Simulation summary

Fe₂OCl₂ (I4/mmm, no. 139)
functional: r2SCAN+U
net magnetic moment μ: 0.00 μ_B/atom

Bi₂Zn₃Te₆ (P31m, no. 157)
functional: r2SCAN+D4
net magnetic moment μ: 0.00 μ_B/atom

chalcopyrite AgInS₂
functional: DFT (r2SCAN)
net magnetic moment μ: 0.00 μ_B/atom

Cr2CCl2 (P-3m1)
functional: r2SCAN+U
net magnetic moment μ: 0.00 μ_B/atom

KFeCr₂Te₃ (P2₁/m, no. 11)
functional: DFT (PBE)
net magnetic moment μ: 0.00 μ_B/atom

FeZrBr₆ (C2/c, no. 15)
functional: r2SCAN+U
remark: the magnetic order is undecided
net magnetic moment μ: 0.00 μ_B/atom

Sr2ZnIrO6 (P21/c)
functional: DFT (r2SCAN)
net magnetic moment μ: 0.00 μ_B/atom

Nb(BF₄)F₄ (P4̄2₁m, no. 113)
functional: DFT (r2SCAN)
net magnetic moment μ: 0.00 μ_B/atom

Mn3Fe2O2F8 (P21/c)
functional: r2SCAN+U
net magnetic moment μ: 0.00 μ_B/atom

K3GaAs2 (Ibam)
functional: rev-vdW-DF2
net magnetic moment μ: 0.00 μ_B/atom

LiH₂PO₄ (P1, no. 1)
functional: r2SCAN+D4
net magnetic moment μ: 0.00 μ_B/atom

Os₂WAl (Fm3̄m, no. 225)
functional: DFT (r2SCAN)
net magnetic moment μ: 0.00 μ_B/atom

Rb₂NaInF₆ (P3̄m1, no. 164)
functional: PBE0
net magnetic moment μ: 0.00 μ_B/atom

Hf₃Zr₂RuSn₃ (P6₃/mcm, no. 193)
functional: DFT (r2SCAN)
net magnetic moment μ: 0.00 μ_B/atom

CuAlCr₂Te₄ (I4̄, no. 82)
functional: r2SCAN+rVV10
net magnetic moment μ: 1.00 μ_B/atom

MgBe₂O₃ (Cmc2₁, no. 36)
functional: hybrid DFT (HSE06)
net magnetic moment μ: 0.00 μ_B/atom